First-principles data

Crystal & Space group & Functional & Auxiliary-field QMC cohesive energy E_coh [eV per atom] & Relative correlation contribution to the cohesive energy [%] \\
\hline
orthorhombic Cs2S2 & Immm, no. 71 & AFQMC on cohesion (with the RPA's size correction) & 3.04 & 42 \\
rhombohedral ZnIn2SnO6 & R3, no. 146 & AFQMC on cohesion (with the RPA's size correction) & 4.47 & 44.7 \\
RbSbTe2 & R-3m & AFQMC on cohesion (with the RPA's size correction) & 2.68 & 68.4 \\
trigonal Mg2ZnP2 & P3m1, no. 156 & AFQMC on cohesion (with the RPA's size correction) & 2.948 & 47 \\